{"compound": "MgSc3Ru2", "space_group": "P4/mmm, tetragonal", "system": "iridium dopant on a ruthenium site, sublattice concentration 1/8", "method": "HSE06 hybrid DFT", "remark": "doubtful: it includes the strain energy of another functional's geometry", "substitution energy [eV]": -1.1}
{"compound": "MgPd3P", "system": "(010) film, slab thickness of about 8 Å, surface indexed in the ordered cell", "method": "HSE06 hybrid DFT", "density of states within about 0.2 eV of the Fermi level [states/eV per atom]": 0.382}
{"compound": "ZrVTe4", "space_group": "P2/m, monoclinic", "system": "sheet, 2 layers thick", "method": "TM", "largest spin moment on one atom [μB]": 1.499}
{"compound": "Rh2Ni3", "space_group": "R-3m, rhombohedral", "method": "HSE06 hybrid DFT", "density of states within about 0.2 eV of the Fermi level [states/eV per atom]": 0.494, "spin polarisation near the Fermi level [%]": -43.80, "largest spin moment on one atom [μB]": 1.216}
{"compound": "CsNaPo", "space_group": "P4/nmm, tetragonal", "system": "(100) face, 10.7 Å thick layer", "method": "HSEsol", "ionization potential [eV]": 4.0}
{"compound": "RbAlPH", "space_group": "P63mc, hexagonal", "system": "(11-20) face, 9.9 Å thick layer", "method": "r2SCAN meta-GGA", "electron affinity [eV]": 1.7}
{"compound": "Pt8Ge", "space_group": "I4/mmm, tetragonal", "system": "(001) face, 4.0 Å thick layer", "method": "SCAN+rVV10", "work function [eV]": 5.8}
{"compound": "Sc4Rh2CoPd", "space_group": "R-3m, rhombohedral", "system": "(10-10) face, 5.2 Å thick layer", "method": "HSE06 hybrid DFT", "density of states within about 0.2 eV of the Fermi level [states/eV per atom]": 0.539}